Simulation summary

Crystal & System & Theory & Remark & Arrhenius activation energy of molecular desorption at 250 °C [eV] & log10 of the molecular desorption rate constant in s⁻¹ at 150 °C & log10 of the molecular desorption rate constant in s⁻¹ at 250 °C & log10 of the molecular desorption rate constant in s⁻¹ at 350 °C \\
\hline
bare W(110) slab & tetrakis(dimethylamido)hafnium adsorbed on a full inhibitor layer of butyl(dimethylamino)dimethylsilane (bound by SiMe2(nBu)(NMe2) → SiC8H20N* + ½ H2; 2.0 per nm²), less one molecule per cell,, supercell area of 1.48 nm² & transition-state theory on optB88-vdW//r2SCAN+rVV10 & not checked against measurements; with estimated vibrations & 0.93 & 8.0 & 10.2 & 11.6 \\